DFT results

[GLLB-SC] AsBrMgSr [P4/nmm, #129]: hole conductivity effective mass (directional harmonic mean) = 1.161 m_e